{"formula": "Ca2Cu3Sb", "sg": "R-3m", "xc": "MACE-MPA-0 (machine-learned potential)", "remark": "doubtful: it relaxed to a cell whose proportions differ from the given one's by over 8%", "second-order elastic constant C44 [GPa]": 22.24, "Hill-averaged Poisson ratio": 0.315, "polycrystalline longitudinal elastic wave velocity vl [km/s]": 3.658, "isotropic aggregate VS [km/s]": 1.901, "θD from elastic constants [K]": 232.7}